DFT results

1. orthorhombic barium silicide, Ru_Si (site 2 of 3), 1 out of 16: DFT-r2SCAN calculated E_LUMO − E_HOMO 0.092 eV
2. Pd5Al2 (C2/c): EAM (force field) incompressibility 141 GPa